Calculated properties

Calculations on Ibam SiSe2(010) on C2/m BiS2(10-1) with r²SCAN+rVV10 with HSE06 band edges yield a valence band offset Ev(SiSe2) − Ev(BiS2) of -0.684 eV and a conduction band offset Ec(SiSe2) − Ec(BiS2) of 0.546 eV.

Calculations on antifluorite Be2C (111) deposited on cubic BP (111)B with r²SCAN+rVV10 with HSE06 band edges yield a valence band offset Ev(Be2C) − Ev(BP) of 0.186 eV and a conduction band offset Ec(Be2C) − Ec(BP) of 0.145 eV.

Calculations on R-3 MgTiO3(0001) on P312 SrGeTeO6(0001) with r²SCAN+rVV10 with HSE06 band edges yield a valence band offset Ev(MgTiO3) − Ev(SrGeTeO6) of 1.78 eV and a conduction band offset Ec(MgTiO3) − Ec(SrGeTeO6) of 1.80 eV.

With r²SCAN+rVV10 with HSE06 band edges, we obtain for c-BN (100) deposited on monoclinic HfZrO4 (001) [ferroelectric hafnia (100)] a valence band offset Ev(BN) − Ev(HfZrO4) of 1.74 eV and a conduction band offset Ec(BN) − Ec(HfZrO4) of 1.82 eV.

Calculations on rock-salt KI (110) deposited on monoclinic HfO2 (10-1) with r²SCAN+rVV10 with HSE06 band edges yield a valence band offset Ev(KI) − Ev(HfO2) of 1.60 eV and a conduction band offset Ec(KI) − Ec(HfO2) of 0.646 eV.

Calculations on hexagonal CuAlO2 (11-20) deposited on monoclinic Ta2O5 (100) with r²SCAN+rVV10 with HSE06 band edges yield a valence band offset Ev(CuAlO2) − Ev(Ta2O5) of 2.80 eV and a conduction band offset Ec(CuAlO2) − Ec(Ta2O5) of 1.61 eV.

With r²SCAN+rVV10 with HSE06 band edges, we obtain for hexagonal MoSe2 (0001) deposited on rhombohedral Ba2NF (10-14) a valence band offset Ev(MoSe2) − Ev(Ba2NF) of -0.587 eV and a conduction band offset Ec(MoSe2) − Ec(Ba2NF) of -1.02 eV.

With r²SCAN+rVV10 with HSE06 band edges, we obtain for trigonal CaMg2Sb2 (0001) deposited on cubic GaAs (100), lattice match 4 a valence band offset Ev(CaMg2Sb2) − Ev(GaAs) of -0.129 eV and a conduction band offset Ec(CaMg2Sb2) − Ec(GaAs) of -0.261 eV.

Calculations on hexagonal PrBr3 (10-10) deposited on M'-GdTaO4 (010) with r²SCAN+rVV10 with HSE06 band edges (remark: 4f levels left out) yield a valence band offset Ev(PrBr3) − Ev(GdTaO4) of 1.17 eV and a conduction band offset Ec(PrBr3) − Ec(GdTaO4) of -0.118 eV.

Calculations on orthorhombic AlGaN2 (100) [wurtzite (11-20)] deposited on orthorhombic antiperovskite Ba3GeO (010) with r²SCAN+rVV10 with HSE06 band edges yield a valence band offset Ev(AlGaN2) − Ev(Ba3GeO) of -3.34 eV and a conduction band offset Ec(AlGaN2) − Ec(Ba3GeO) of 0.466 eV.

With r²SCAN+rVV10 with HSE06 band edges, we obtain for P42/nmc HfO2(001) on I-42m Cu2CdSnS4(001) a valence band offset Ev(HfO2) − Ev(Cu2CdSnS4) of -3.84 eV and a conduction band offset Ec(HfO2) − Ec(Cu2CdSnS4) of 1.40 eV.

With r²SCAN+rVV10 with HSE06 band edges, we obtain for P42/nmc HfO2(100) on Immm RbO(001) a valence band offset Ev(HfO2) − Ev(RbO) of -4.38 eV and a conduction band offset Ec(HfO2) − Ec(RbO) of -1.57 eV.